First-principles data

Compound  Case  Functional  Mean Mo–O(hydroxo) distance [Å]  Average Mo–OH₂ bond length [Å]  Mean H-bond count with outer waters (solute as donor)  Mean count of accepted hydrogen bonds from outer-sphere water
Mo(OH)5(H2O)⁻ (aq)  octahedral, triplet  B3LYP-D4/C-PCM with 12 explicit outer waters  2.020  2.242  5.5  7